Calculated properties

Q: What does HSE06 hybrid DFT give for Bi2InSe4Cl (space group C2/m, no. 12)?
A: The theoretical VBM–CBM gap is 1.7 eV.

Q: What does DFT (PBE) give for GaHf4Se4S4 (space group F-43m)?
A: The theoretical VBM–CBM gap is 0.0 eV.

Task: estimate the HSE06 hybrid DFT result for KSiN2H (space group Cmce, no. 64).
Answer: theoretical VBM–CBM gap 4.1 eV

Q: What does HSE06 hybrid DFT give for Na2LiBO3 (space group P21/m, no. 11)?
A: The theoretical VBM–CBM gap is 5.5 eV.

Q: What does r²SCAN+rVV10 give for Hf2Zr3Au3B (space group P63/mcm, no. 193)?
A: The theoretical VBM–CBM gap is 0.0 eV.

Task: estimate the HSE06 hybrid DFT result for Rb2Pt3Nb2O12 (space group C2/m, no. 12).
Answer: theoretical VBM–CBM gap 3.5 eV

Task: estimate the r2SCAN meta-GGA result for ordered Na0.5Li0.5SrF3 (space group Fm-3m, no. 225).
Answer: theoretical VBM–CBM gap 7.7 eV

Task: estimate the r²SCAN+U result for NaLiMn2O6 (space group C2/c).
Answer: theoretical VBM–CBM gap 1.1 eV

Q: What does HSEsol give for Ba3GeCl2 (space group Pnma, no. 62)?
A: The theoretical VBM–CBM gap is 0.4 eV.

Q: What does HSE06 hybrid DFT give for chalcopyrite CuGaS2?
A: The theoretical VBM–CBM gap is 2.1 eV.
When it is measured, the band gap is 2.5 eV (chalcopyrite, 298 K).

Q: What does r2SCAN meta-GGA give for VPd3 (space group Pm-3m)?
A: The theoretical VBM–CBM gap is 0.0 eV.

Q: What does r2SCAN meta-GGA give for TiCo2As (space group Fm-3m, no. 225)?
A: The theoretical VBM–CBM gap is 0.0 eV.

Task: estimate the HSE06 hybrid DFT result for Na3PdSb (space group P213, no. 198).
Answer: theoretical VBM–CBM gap 0.0 eV

Q: What does r2SCAN meta-GGA give for Pd5PtBi4 (space group Pmm2)?
A: The theoretical VBM–CBM gap is 0.0 eV.

Q: What does HSE06 hybrid DFT give for Tl2ZnGeTe4 (space group I-42m, no. 121)?
A: The theoretical VBM–CBM gap is 0.7 eV.

Q: What does r2SCAN meta-GGA give for VMoCo2 (space group Fm-3m, no. 225)?
A: The theoretical VBM–CBM gap is 0.0 eV.

Q: What does r2SCAN meta-GGA give for SrBeGe (space group P63/mmc, no. 194)?
A: The theoretical VBM–CBM gap is 0.0 eV.

Task: estimate the r2SCAN meta-GGA result for MgTiRh6B (space group F-43m).
Answer: theoretical VBM–CBM gap 0.0 eV

Task: estimate the r²SCAN+U result for La2MnGaO6 (space group C2/m, no. 12).
Answer: theoretical VBM–CBM gap 1.0 eV

Task: estimate the DFT (PBE) result for RhPS (space group R3, no. 146).
Answer: theoretical VBM–CBM gap 1.4 eV

Task: estimate the r2SCAN meta-GGA result for Mn2AlN4 (space group Fd-3m, no. 227).
Answer: theoretical VBM–CBM gap 0.0 eV

Task: estimate the r²SCAN+U result for Tl2CuCrBr6 (space group Fm-3m, no. 225).
Answer: theoretical VBM–CBM gap 0.7 eV

Q: What does HSE06 hybrid DFT give for K2HgSn (space group Cmcm, no. 63)?
A: The theoretical VBM–CBM gap is 0.2 eV.

Q: What does DFT (PBE) give for ScMn6Sn6 (space group P6/mmm)?
A: The theoretical VBM–CBM gap is 0.0 eV.